Formula & Case & Method & Remark & Result \\
\hline
clean Cu(111) single-crystal surface & ordered monolayer of the phosphonic acid C6H2F5O3P (R-PO(OH)2 → RPO3H* + ½ H2, R = pentafluorophenyl) & r²SCAN+rVV10 on rev-vdW-DF2 geometries & not checked against measurements; a small difference, which magnifies errors & reaction energy per added molecule (on going from 2.60 to 3.04 per nm², negative if favourable) -4.0 eV; reaction energy per added molecule (on going from 3.04 to 3.64 per nm², negative if favourable) -2.5 eV \\
clean W(110) single-crystal surface & ordered monolayer of the alkyne C6H10 (R-C≡CH → RCC* + ½ H2, R = butyl) & optB88-vdW on rev-vdW-DF2 geometries & not checked against measurements; a small difference, which magnifies errors & reaction energy per added molecule (on going from 3.54 to 4.04 per nm², negative if favourable) -2.9 eV; reaction energy per added molecule (on going from 4.04 to 4.72 per nm², negative if favourable) -3.8 eV \\
amorphous HfO$_{2}$ film surface with an areal OH density of 6.7/nm² & inhibitor layer of diethyl disulfide (bound by Et2S2 → Et2S2*), 1.19 nm² periodic slab model & ωB97M-V//r²SCAN+rVV10 & r2SCAN+rVV10 missed its lab check on layers' densities and losses; one more molecule would fit; one patch of a glass that a learned potential made; this layer may not form & reaction energy per added molecule (from 0 to 0.8 per nm²) -1.33 eV; reaction energy per added molecule (from 0.8 to 1.7 per nm²) -0.69 eV \\
amorphous Al$_{2}$O$_{3}$ film surface with an areal OH density of 7.2/nm² & inhibitor layer of butylamine (bound by BuNH2 + OH* → C4H10N* + H2O), 1.11 nm² periodic slab model & optB88-vdW//r²SCAN+rVV10 & r2SCAN+rVV10 missed its lab check on layers' densities and losses; one patch of a glass that a learned potential made; some protons have moved; the full layer is unfavourable at 200 °C and 100 Pa; the slab has a lower form & reaction energy per added molecule (from 2.7 to 3.6 per nm²) 0.13 eV; reaction energy per added molecule (from 3.6 to 4.5 per nm²) 0.43 eV \\